{"compound": "the gas-phase dissociation SnMe3(OAc) → SnMe2(OAc) + CH3", "method": "r2SCAN-D4//ωB97X-D3(BJ)", "remark": "not checked against measurements", "bond dissociation energy at 0 K [eV]": 2.66}
{"compound": "ferromagnetic Ni(111) slab with one F-for-Ni substitution 2.0 Å below the surface", "method": "rev-vdW-DF2", "height of the fluorine atom over the uppermost atoms of the pristine surface [Å]": -2.47, "distance of F from the ideal lattice position [Å]": 0.47, "d_min(F–Ni) [Å]": 2.15, "atoms-in-molecules (AIM) charge of fluorine [e]": -0.70, "change in the slab's magnetic moment [μB]": 0.1, "largest atomic displacement in the host lattice [Å]": 0.06}
{"compound": "oxygen vacancy (V_O) in amorphous InGaZnO4 quenched at 270 K/ps", "system": "site-averaged", "method": "HSE06 + transition-state theory with r2SCAN prefactors", "remark": "a learned potential made the glass; not checked against measurements", "lg(k/s⁻¹) of lowest-barrier vacancy hopping at 100 °C in charge state +2": 3.3, "lg(k/s⁻¹) of lowest-barrier vacancy hopping at 250 °C in charge state +2": 6.0, "lg(k/s⁻¹) of lowest-barrier vacancy hopping at 400 °C in charge state +2": 7.5}
{"compound": "Si", "space_group": "Fd-3m", "system": "cleavage through a sheet of interstitial H in the (111) plane, 7.8 H per nm² or 1 per primitive cell of the plane, neutral cell, cut between atomic planes 2.36 Å apart", "method": "r2SCAN meta-GGA", "remark": "the guests' form in the crystal is probably only metastable; on a k-mesh that may miss the band edges", "calculated Eg with the two halves rigidly pulled apart by 2.2 Å [eV]": 0.57}